First-principles data

crystal & space group & method & 300 K resistivity of 8-nm-wide square nanowires calculated with spin-orbit interaction [uOhm cm] \\
\hline
YMgHg₂ & Fm3̄m & DFT-PBEsol & 23.7 \\